{"formula": "Ti diffusion along the coincidence interface of Ru(0001) with Si-terminated 3C-SiC(111)", "case": "periodic interface cell with 4:3 surface cells, 30° between the lattices, SiC strain 1.4% × 1.4%", "xc": "PBEsol", "remark": "the same calculation in r2SCAN missed its lab check; an idealized interface", "energy difference between substitutional Ti and the most stable state of Ti there [eV]": 0.00, "ΔE(Ti_Ru–V_Ru) vs. the lowest-energy Ti configuration there [eV]": 2.17, "relative energy of the Ti interstitial or interstitialcy, referenced to the most stable Ti state there [eV]": 3.50}
{"formula": "diffusion of titanium along the Σ3 (111)[1-10] symmetrical tilt grain boundary in face-centered cubic copper", "xc": "r2SCAN", "remark": "this method missed its lab check", "energy difference between substitutional Ti and the most stable state of Ti there [eV]": 0.00, "ΔE(Ti_Cu–V_Cu) vs. the lowest-energy Ti configuration there [eV]": 1.09}
{"formula": "Ti diffusion along the Σ3 (110) twist grain boundary in bcc Mo", "xc": "PBEsol", "remark": "the same calculation in r2SCAN missed its lab check", "energy difference between substitutional Ti and the most stable state of Ti there [eV]": 0.00, "ΔE(Ti_Mo–V_Mo) vs. the lowest-energy Ti configuration there [eV]": 2.67}
{"formula": "Ti lattice diffusion in face-centred cubic Al", "xc": "RPBE", "remark": "the same calculation in r2SCAN missed its lab check", "energy difference between substitutional Ti and the most stable state of Ti there [eV]": 0.00, "ΔE(Ti_Al–V_Al) vs. the lowest-energy Ti configuration there [eV]": 0.57}